Cd5S3SeTe (Cm, #8), neutral Cd monovacancy (V_Cd) (site 4 of 5), 30-atom host supercell, chemical potentials taken from the elemental phases by optB88-vdW (remark: doubtful: it includes the strain energy of another functional's geometry) -> defect formation energy 3.15 eV
LuScTa2O8 (C2), neutral Ta vacancy (site 2 of 2), 24-atom cell by r2SCAN -> net spin moment of the cell 5 μB, largest spin moment on one atom 1.139 μB
Cs2HfCl6 (Fm-3m), (111) surface, 5.9 Å film by HSE06@PBE -> ionization energy 7.83 eV
KFeTe2 (C2/c, #15), Cd incorporated on the Fe sublattice (Cd_Fe), 1-in-8 doping, with +3% equibiaxial strain parallel to (010) by PBE -> substitution energy -0.15 eV
CaRh2 (Fd-3m), neutral O interstitial, 24-atom cell, Ca-rich by r2SCAN -> defect formation energy -1.48 eV
WMoSi4(010) slab (P2_1/m, #11), t_film = 6.8 Å by rSCAN (remark: doubtful: it includes the strain energy of another functional's geometry) -> surface energy 2.30 J/m2
In2Ga2AlAs2P3 (Cm, #8) by PBEsol+D3(BJ) -> hole mass (harmonic mean over directions) 0.157 m_e
Ti6C5N(010) slab (C2/m, #12), t_film = 13.5 Å by LDA -> surface energy 4.27 J/m2